[rev-vdW-DF2] Ti(NH)Cl4/TiN(100) with mixed N/Ti termination: net Bader charge on the adsorbate = -1.41 e, work function change on adsorption (one adsorbate per 1.07 nm²) = 2.11 eV, highest harmonic wavenumber of the adsorbate = 3411 cm-1
[r2SCAN+rVV10] GeCl2 adsorbed on bare Cu(111), coverage 1.14 per nm², intact (remark: at best metastable, as a reacted form is lower in r2SCAN+rVV10): net Bader charge on the adsorbate = -0.38 e, work function change on adsorption = -0.07 eV
[r2SCAN+rVV10] WF6 on α-cristobalite SiO2(101) with 2.4 trimethylsiloxy and 2.4 OH groups per nm², undissociated, 0.61 molecules/nm² (remark: one of several forms of this termination): net Bader charge on the adsorbate = -0.05 e, vacuum level shift on adsorption = 0.09 eV
[rev-vdW-DF2] tailed-C7 adsorbed on Ir(211), tailed-C7: a ring of six bare carbon atoms with a seventh on it: net Bader charge on the adsorbate = -1.03 e, work function change on adsorption (one adsorbate per 1.09 nm²) = -0.05 eV, highest harmonic wavenumber of the adsorbate = 1287 cm-1